Co2CuRu (P-6m2, #187)
functional: MACE-MPA-0 (machine-learned potential)
volume: 12.1 A^3/atom

ScAlO3 (Cm)
functional: MACE-MPA-0 (machine-learned potential)
remark: without LO-TO splitting
highest-frequency Γ mode without LO–TO splitting: 762 cm^-1

MnO6Zn5 (P3m1, #156)
functional: LDA
density of electronic states g(E) within roughly 0.4 eV on either side of the Fermi level: 0.059 states/eV per atom
spin polarisation in the vicinity of the Fermi level: 62.80 %
largest on-site spin moment: 4.430 μB

Lu3NbO7 (Cmmm)
functional: r2SCAN
remark: doubtful
average electron effective mass: 0.92 m_0

AlSb (aluminum antimonide), +2% biaxial strain in the (111) plane
functional: PBEsol
computed Eg (direct): 1.053 eV
experiment: unstrained AlSb (zincblende, F-43m): smallest direct gap = 2.3 eV (295 K, critical point E0, electroreflectance)

bcc iron, +2.25% uniaxial strain along [110], other dimensions held
functional: LDA
net spin moment: 1.99 μ_B/atom
experiment: unstrained Fe (Im-3m): saturation moment per atom = 2.22 μB (from saturation magnetisation)

ordered Sn0.5Ge0.5O (P4mm, #99)
functional: r2SCAN+rVV10
heat of formation: -1.26 eV per atom

triclinic nickel metavanadate
functional: HSE06
computed energy gap: 2.78 eV